Crystal	Symmetry	Case	Functional	Remark	Result
TiSnGeSiO₈	P1, #1	-	MACE-MPA-0 (machine-learned potential)	-	θD from the mean sound velocity 265.8 K
FeB-type YNi	-	(001) face, 5.5 Å film	DFT (PBE)	-	DOS near EF (about ±0.2 eV) 0.583 states/eV per atom
magnesium zinc telluride (MgZn₂Te₃)	Imm2, #44	(100) face, 4.4 Å film	DFT (LDA)	doubtful: it includes the strain energy of another functional's geometry	surface energy γ 0.35 J/m²
scandium gallium yttrium nitride (ScGaY₂N₄)	Pm, #6	-	r2SCAN+D3(BJ)	-	calculated E_gap 2.01 eV
lithium tantalum niobium oxide (Li₂TaNbO₆)	R3, #146	neutral missing Li atom (V_Li) (site 2 of 2), 40-atom cell, from the pure elements	DFT (PBE)	doubtful: it includes the strain energy of another functional's geometry	ΔEf 5.09 eV
rock-salt AgBr	Fm-3m	(001) surface, 8.8 Å film	DFT (PBE)	-	average nearest-neighbor distance ⟨dNN⟩ 2.880 Å; film thickness (nucleus to nucleus) 5.966 Å; smallest interatomic separation 2.836 Å
calcium magnesium fluoride (CaMgF₄)	Cmmm, #65	-	DFT (PBE)	-	length of lattice vector a 6.978 Å; b 7.130 Å; c-axis length 3.329 Å
intermetallic Co₂Pd	Immm, #71	(001) face, 7.9 Å film	DFT (PBEsol)	-	average nearest-neighbor distance ⟨dNN⟩ 2.457 Å; film thickness (nucleus to nucleus) 6.283 Å; smallest interatomic separation 2.454 Å
B1 zirconium(III) nitride	-	(001) face, 9.1 Å film	optB88-vdW	doubtful: it includes the strain energy of another functional's geometry	surface energy γ 1.72 J/m²
Zr3Se2S4	-	sheet	PET-OMAD-S (machine-learned potential)	-	enthalpy of formation -1.49 eV atom⁻¹
1T-germanium(II) iodide	-	atomically thin sheet, 1 layer	r2SCAN+rVV10	-	electron affinity (EA) 3.61 eV
hafnium titanium iridium silicide (Hf₂TiIrSi₄)	Pm, #6	Zr-on-Hf substitution (Zr_Hf) (site 1 of 2), 25% Zr	DFT (r2SCAN)	-	DOS near EF (about ±0.4 eV) 0.437 states/eV per atom